formula, case, method, remark, adsorption free energy in the harmonic approximation at 200 °C and 10 Pa [eV], adsorption free energy in the harmonic approximation at 300 °C and 10 Pa [eV], adsorption free energy in the harmonic approximation at 400 °C and 10 Pa [eV]
Ru(Me-amd)2(CO)2 adsorbed on Ru(10-15), "Me-amd: N,N'-dimethylacetamidinate", rev-vdW-DF2, "this method missed its lab check on binding energies; some starts fell apart, so it may be short-lived", -3.64, -3.21, -2.77
SiH4 adsorbed on Mo/Si-terminated tetragonal MoSi2(110), -, optB88-vdW//rev-vdW-DF2, the same calculation in rev-vdW-DF2 missed its lab check on binding energies, -0.06, 0.17, 0.40
cyclo-C(CH2CH3)CH2CH2CH2CH2CH adsorbed on Mo(321), -, r²SCAN+rVV10//rev-vdW-DF2, the same calculation in rev-vdW-DF2 missed its lab check on binding energies, -0.92, -0.63, -0.34
AlH2Br adsorbed on Al-terminated Al3Ta(110), -, RPBE//rev-vdW-DF2, the same calculation in rev-vdW-DF2 missed its lab check on binding energies, -0.33, -0.06, 0.21
CH3CH2CHCH2 adsorbate on Ir(111), -, r²SCAN+rVV10//rev-vdW-DF2, the same calculation in rev-vdW-DF2 missed its lab check on binding energies, -0.33, -0.05, 0.22
cyclo-CH(CH3)CH2CH2CH2CH2 adsorbed on Rh(211), -, optB88-vdW//rev-vdW-DF2, the same calculation in rev-vdW-DF2 missed its lab check on binding energies, 0.26, 0.52, 0.77